First-principles data

Within r2SCAN+rVV10, one N2 molecule in a-Ta2O5 (at one cell's bottleneck, in a ring of 5 Ta and 5 O atoms, centred 1.31 Å from the nearest atom of the undisturbed glass, closest contact N to O 2.41 Å, at the transition state) (remark: a learned potential made the glass; bonds of the glass change) is found to have a molecular Bader charge of -0.08 e, an intramolecular bond length of 1.120 angstrom, a maximum atomic displacement of the glass of 1.23 angstrom and a glass strain energy of 1.75 eV.
an isolated slab with 5 metal-atom layers built from bulk P21/c ZrO2 in the (-111) orientation (with 2 × (O replaced by 2 F) on each face per 44 Å² cell) was studied in r2SCAN+rVV10 (remark: not checked against measurements), where its effective coordination number in cation layer 1, counted from the surface with the higher vacuum level equals 6.1, its effective coordination number in cation layer 2, counted from the surface with the higher vacuum level equals 6.6, its effective coordination number in cation layer 3, counted from the surface with the higher vacuum level equals 6.7, its effective coordination number in cation layer 4, counted from the surface with the higher vacuum level equals 6.7 and its effective coordination number in cation layer 5, counted from the surface with the higher vacuum level equals 6.6.
Within DFT (PBEsol), tetragonal (P42/nmc) ZrO2 with Ge on 6.25% of the cation sites, the dopants occupying adjacent cation planes in turn, normal to the c axis of the polar phase (stress-free, Zr30Ge2O64 cell) (remark: not checked against measurements) is found to have a minimum pseudocubic lattice parameter of 5.053 angstrom, a pseudocubic lattice parameter bpc, with apc ≤ bpc ≤ cpc of 5.067 angstrom and a longest edge of the pseudocubic cell of 5.171 angstrom.
Within r2SCAN+rVV10, the polar Pca2₁ phase of Hf0.5Zr0.5O2 with 6.25 cat.% Lu and compensating vacancies on 1.56% of O sites ((111) film at 0% biaxial strain, one quasi-random Hf15Zr15Lu2O63 cell) is found to have a Bader charge of Lu (average) of 2.21 e, a Bader charge of Hf (average) of 2.73 e, a Bader charge of Zr (average) of 2.69 e and a Bader charge of O (average) of -1.36 e.
Y on Ge's site in diamond-cubic Ge [Fd-3m] (net spin 0 μB at charge +1 and 1 μB at charge 0) was studied in HISS (remark: it has rearranged away from the named sites; one charge is never the lowest (negative U); such values missed their lab check), where its vertical photoluminescence energy for electron capture at charge +1 equals 0.86 eV, its vertical electron photoionization energy of the defect in charge state 0 equals 0.98 eV, its Eem^vert (h⁺ capture, initial q = 0) equals 0.08 eV and its vertical photoionisation energy for hole release from charge state +1 equals 0.20 eV.
A C substitutional on B (C_B) in cubic BAs [F-43m, cubic] (charge +1, no free-carrier scattering, 1e20 defects/cm³) was studied in HSE06 (partly with r2SCAN force constants) + T-matrix and Boltzmann transport (remark: the same calculation in r2SCAN missed its lab check on dopants that give free carriers), where its κph at 300 K for a 20 nm phonon-boundary scattering length equals 24.6 W/m·K, its κph at 300 K for a 100 nm phonon-boundary scattering length equals 102 W/m·K and its κph at 300 K for a 1000 nm phonon-boundary scattering length equals 423 W/m·K.
Within r2SCAN+rVV10//rev-vdW-DF2, Al(CH3)3* + TiI4* → Al(CH3)3I* + TiI3* on Al3Ti(110) (Al termination) (remark: the same calculation in rev-vdW-DF2 missed its lab check; may include the slab's own magnetism; close to its periodic image, so may depend on the cell's size; the path may rise further; a much lower path may exist; only an estimate, as no saddle converged) is found to have a barrier height from the separately adsorbed reactants of 1.91 eV.
the reaction N2H4* + Br* → NH2NH* + HBr* on Mo(110) precovered with 3.6 Br per nm² (1.12 nm² cell) was studied in harmonic transition-state theory on RPBE//rev-vdW-DF2, where its log10 of the forward rate constant in s⁻¹ at 200 °C, per site at unit coverages equals -5.8, its log10 of the forward rate constant in s⁻¹ at 300 °C, per site at unit coverages equals -2.4, its log10 of the forward rate constant in s⁻¹ at 400 °C, per site at unit coverages equals 0.1 and its log10 of the backward rate constant in site⁻¹ s⁻¹ at 300 °C and unit coverages equals 8.0.
the P21/c monoclinic phase of ZrO2 with Mg dopants at 3.12% of cation sites and charge-neutralizing O vacancies at 1.56% of sites (stress-free, one quasi-random Zr31MgO63 cell) was studied in HSE06 on r2SCAN+rVV10 geometries (remark: not checked against measurements), where its calculated E_gap (counting any defect levels) equals 5.10 eV.
Within optB88-vdW//rev-vdW-DF2, CH3CHNHCH3(ads) → CH3CNHCH3(ads) + H(ads) on the Rh(111) surface (remark: the same calculation in rev-vdW-DF2 missed its lab check) is found to have a transition-state energy relative to the adsorbed reactant of 0.58 eV.
an O vacancy decorated with NH near the interface of amorphous HfO2 on amorphous InGa3Zn2O8 (0.2 Å into the amorphous HfO2 from interface 1) was studied in TASK (remark: one site in one model; a metastable level in HSE06; the glass itself may hold the carrier; the passivant doesn't stay bonded at the defect; includes a wider rearrangement of the stack; the same calculation in HSE06 missed its lab check), where its Fermi level above the amorphous InGa3Zn2O8 VBM at which charge states +2 and +1 have equal formation energy equals 2.65 eV.
The reaction [C4H11O3Si]* + Ru(tmm)(CO)3 → [C4H11O3Si]Ru(tmm)(CO)2* + CO (Ru(tmm)(CO)3 = tricarbonyl(trimethylenemethane)ruthenium) at a full inhibitor layer of butyltrihydroxysilane (bound by Si(nBu)(OH)3 + NH2* → SiC4H11O3* + NH3; 3.4 per nm²), less one molecule per cell, on amorphous Si3N4 with 4.3 NH2 and 4.3 NH per nm² (1.16 nm² cell, gas at 10 Pa) was studied in transition-state theory on r2SCAN+rVV10 (remark: not checked against measurements; its edge-sharing tetrahedra may be unusually reactive; one patch of a glass that a learned potential made; the reference layer relaxed to a lower form; the slab has a lower form; with estimated vibrations), where its log₁₀ of the net reaction rate per surface site (s⁻¹) at 150 °C, side reactions ignored equals -14.6, its log₁₀ of the net reaction rate per surface site (s⁻¹) at 250 °C, side reactions ignored equals -11.9 and its log₁₀ of the net reaction rate per surface site (s⁻¹) at 350 °C, side reactions ignored equals -10.0.
MoOCl4 adsorbed on a-Al2O3 (F coverage: 7.2 nm⁻²) (1.11 nm² cell, gas at 10 Pa) was studied in transition-state theory on r2SCAN+rVV10 (remark: not checked against measurements; includes a rearrangement of the surface; one patch of a glass that a learned potential made; the slab has a lower form), where its log10 of the equilibrium fractional coverage by the intact molecule at 250 °C, ignoring reactions equals -2.0.
the gas-phase reaction Ru(chd)(CO)2 + HOSiH2OSiH2OH → RuH(OSiH2OSiH2OH)(chd)(CO)2 (second reactant: a molecular model of a pair of neighbouring silanols; surface modeled: silica; chd: 1,3-cyclohexadiene) was studied in ωB97X-D3(BJ) (remark: the new group bends back onto the metal, which a surface may not allow), where its entropy of reaction at 298 K and 1 bar equals -204.6 J/(mol K) and its zero-point energy difference (products minus reactants) equals 2.0 kJ mol⁻¹.
the wet-etch step in which aqueous OH⁻ breaks the Si-Ge bond of the SiGe cluster model Si(GeH3)3-GeH3 (3 further explicit waters, etchant at 1 mol/L, associative path) was studied in ωB97M-V/SMD//B3LYP-D4 (remark: this method missed its lab check; ωB97M-V's barriers for Ge and SiGe are far above those from measured etch rates), where its gas-phase electronic term ΔE‡_gas of the Gibbs energy of activation at 25 °C equals -103.1 kJ mol⁻¹, its continuum solvation correction ΔΔG_solv to the free-energy barrier at 25 °C equals 88.7 kJ mol⁻¹, its ΔZPE term of the free-energy barrier ΔG‡ at 25 °C equals 10.6 kJ mol⁻¹, its thermal enthalpy term ΔH‡_therm of the Gibbs energy of activation at 25 °C equals -2.7 kJ mol⁻¹ and its entropic contribution (−TΔS‡) to the Gibbs free energy of activation at 25 °C equals 62.0 kJ mol⁻¹.
Within B2GP-PLYP-D3(BJ)//ωB97X-D3(BJ), the gas-phase dissociative electron attachment e⁻ + GaHCl2 → GaCl2 + H⁻ (remark: not checked against measurements) is found to have a reaction threshold energy from thermochemistry at 0 K of 2.70 eV.